r2SCAN+rVV10 predicts that the band of the rock of CH3 bonded to Si (mixed with the symmetric Si-C stretch of CH3 bonded to Si; Si-O stretch of O bonded to C and Si; the 2nd highest in wavenumber of 3 such; 2 modes per cell) at the reacting site after the step O-H* + SiMe3(OMe) → O-SiMe2(OMe)* + CH4 on α-cristobalite SiO2(101) with a single-silanol density of 4.9 nm⁻² (1.6 nm² cell) (remark: the product may have lower forms) has a share of the named motion in the band of 47 %. r2SCAN+rVV10 predicts that the band of the skeletal bend at CH bonded to two C and Ru (mixed with the bend of CH bonded to two C and Ru; the 2nd highest in wavenumber of 4 such; one mode per cell) at the reacting site after the step RuCp2 → C10H9Ru* + H* (RuCp2 dissociates at a C-H bond of a ring) on Ru(0001) (clean) (1.0 nm² cell) (remark: the product may have lower forms) has a share of the named motion in the band of 20 %.